We ran r2SCAN ΔSCF on Zr on Si's site next to interstitial K in alpha-quartz SiO2 [P3221] (charge +1, atom: K with 8 O at 2.43 to 2.96 Å and 5 Si at 2.99 to 3.13 Å, part of the defect) (remark: such values missed their lab check, which had only other elements) and found that its K 2p XPS chemical shift vs. interstitial K (q = +1) is -0.11 eV, its initial-state K 2p binding-energy shift with respect to the K interstitial with charge +1 is -0.07 eV and its final-state relaxation contribution to the K 2p BE shift (reference: K interstitial at charge +1) is -0.04 eV.